- Ag<sub>2</sub>CoSn (space group P4/nmm), (1 0 0)-oriented surface, 4.1-Å-thick slab: PBEsol density of states within about 0.2 eV of the Fermi energy 1.107 states/eV per atom
- hexagonal close-packed lanthanum, (0001)-oriented surface, 11.9-Å-thick slab: r²SCAN surface energy 0.74 J m-2
- Hf<sub>2</sub>N<sub>6</sub>NbZr<sub>3</sub> (space group P2/m), neutral point defect O<sub>i</sub>, cell size N<sub>atoms</sub> = 24: PBE density of states within about 0.4 eV of the Fermi energy 0.278 states/eV per atom
- H<sub>4</sub>Mg<sub>3</sub>O<sub>5</sub> (space group P-3m1), point defect Bi<sub>Mg</sub> (site 1 of 2), 1-in-12 replacement: r2SCAN+D3(BJ) total spin moment per cell 1 μ_B, largest atomic spin magnetic moment 0.329 μ_B
- theta-Al2O3 (space group C2/m), (100) surface, 17.3 Å film: PBEsol avg. NN distance r<sub>NN</sub> 1.798 angstrom, film thickness (nucleus to nucleus) 15.41 angstrom, minimum nearest-neighbour distance 1.759 angstrom
- Nb<sub>3</sub>Zr (space group Cmmm), (1 0 0)-oriented surface, 11.5-Å-thick slab: PET-OMAD-S (machine-learned potential) surface energy 2.09 J m-2
- In5AlAs6 (space group P1), Sn substituting for In (site 2 of 5), 1 in 10: r²SCAN calculated occupied-unoccupied gap 0.000 eV
- AlGaO<sub>3</sub> (space group R3c): PBEsol+D3(BJ) (remark: doubtful: it includes the strain energy of another functional's geometry) mixing energy relative to Al<sub>2</sub>O<sub>3</sub> and Ga<sub>2</sub>O<sub>3</sub> in the R-3c structure 4.000 meV atom⁻¹
- MgGeN<sub>2</sub> (magnesium germanium nitride) (space group R-3m), neutral point defect V<sub>Mg</sub>, pure-element reservoirs, 28-atom supercell: PBE+D3(BJ) (remark: doubtful: it includes the strain energy of another functional's geometry) E<sub>f</sub> 5.28 eV
- WMoS4 (space group R3m), neutral W-on-Mo antisite, 24-atom cell: PBE+D3(BJ) average outward relaxation of the first-neighbor shell around the defect 0.001 angstrom, maximum host-atom displacement 0.005 angstrom
- ZrO2 (space group P42/nmc), (100) surface, 9.1 Å film: PBE surface energy 1.32 J m-2 [experiment: ZrO2 (tetragonal, P42/nmc): mean surface energy 0.9 J/m² (nanostructure, surface enthalpy, nanocrystalline samples, area from XRD crystallite size, oxide melt solution calorimetry)]
- C<sub>2</sub>HfNb (space group P4/mmm), neutral point defect V<sub>C</sub> (next to 4 Hf and 2 Nb), cell size N<sub>atoms</sub> = 32: r²SCAN density of states within about 0.4 eV of the Fermi energy 0.273 states/eV per atom
- SiO<sub>2</sub> (silica) (space group R32), (10-10)-oriented surface, 9.3-Å-thick slab: PBE avg. NN distance r<sub>NN</sub> 1.621 angstrom, film thickness (nucleus to nucleus) 10.57 angstrom, minimum nearest-neighbour distance 1.524 angstrom
- D023 hafnium trialuminide (space group I4/mmm), (1 0 0)-oriented surface, 9.8-Å-thick slab: PBE density of states within about 0.2 eV of the Fermi energy 0.369 states/eV per atom
- Ga3Al2P4As (space group Cm), neutral P vacancy (site 3 of 4), 30-atom cell: LDA (remark: doubtful: the moment doesn't fit the electron count, so bands are partly filled on this k-mesh) total spin moment per cell 0.698 μ_B, largest atomic spin magnetic moment 0.168 μ_B
- ordered Cd<sub>0.5</sub>Zn<sub>0.5</sub>Te (space group R3m), neutral point defect V<sub>Cd</sub>, cell size N<sub>atoms</sub> = 28: PBEsol+D3(BJ) (remark: doubtful: the moment doesn't fit the electron count, so bands are partly filled on this k-mesh) total spin moment per cell 0.510 μ_B, largest atomic spin magnetic moment 0.091 μ_B